Simulation summary

Q: What does HSE06 on r²SCAN geometries give for an O atom (bonded to 1 In, 1 Ga and 2 Zn; 2.91 Å from the defect) at an O vacancy holding one H (charge +1; as H on metal; the missing O was bonded to 1 Ga and 2 Zn; nearest metals Ga at 1.8 Å, Zn at 2.1 Å, Zn at 2.8 Å, In at 3.1 Å and Ga at 3.7 Å) in a-InGaZnO4 (low density, 4.75 g/cc) (remark: such values missed their lab check; a learned potential made the glass)?
A: The quadrupole coupling C_Q of ¹⁷O is 1.62 MHz.